| crystal | symmetry | system | method | average volume per atom [Å^3/atom] |
|---|---|---|---|---|
| Sn3Rh3Zr3Li2Na | Imm2 | pressurized to 12 GPa | PET-MAD-S 1.6+D3(BJ) (machine-learned potential) | 16 |